W4Fe2Ge in P4/nmm, tetragonal / r2SCAN / formation enthalpy: 0.03 eV atom⁻¹
Nb6CrGa3N2 in R32, rhombohedral / r2SCAN / formation enthalpy: -0.71 eV atom⁻¹